When CaBa₃O₄ (No. 221) is calculated with DFT (LDA) (remark: doubtful: it includes the strain energy of another functional's geometry), the mixing energy relative to BaO and CaO in the Fm3̄m structure is 137.4 meV per atom.